crystal, space group, system, theory, remark, result
Sc₃InGa₂N₆, P3m1, "neutral antisite scandium on the indium sublattice, 48-atom supercell", B3LYP, -, calculated widest DOS gap near the Fermi level EF 2.624 eV; calculated HOMO-LUMO gap 2.624 eV
(001)-oriented wolframite-type manganese tungsten oxide surface, -, 7.5 Å thick film, DFT (PBE), -, maximum spin magnetic moment on a single atom 4.521 μ_B
(010)-oriented InGaAlAs₃ surface, Imm2, 4.1 Å thick film, r2SCAN meta-GGA, -, E_vac − E_VBM 5.45 eV
In₂GaAs₃, I4̄m2, "neutral antisite gallium on the indium sublattice, 30-atom supercell, referenced to the pure elements", rev-vdW-DF2, doubtful: it includes the strain energy of another functional's geometry, formation enthalpy -0.41 eV